Si–O bond cleavage by aqueous OH⁻ in the low-k organosilicate cluster model Si(CH3)2F-OSiH3, 3 further explicit waters, etchant at 1 mol/L, associative path
functional: r2SCAN-D4/SMD//B3LYP-D4
remark: this method missed its lab check; the change with temperature is unreliable
log₁₀(k_TST/s⁻¹) per bond (80 °C, [etchant] = 1 M): 4.4

the aqueous cleavage of the Ge-Te bond of GeH2(OH)-TeGeH3 (a cluster model of GeTe) by HF, 3 further explicit waters, etchant at 1 mol/L, associative path
functional: ωB97M-V/C-PCM//B3LYP-D4
remark: this method missed its lab check; the change with temperature is unreliable
log₁₀(k_TST/s⁻¹) per bond (80 °C, [etchant] = 1 M): 0.2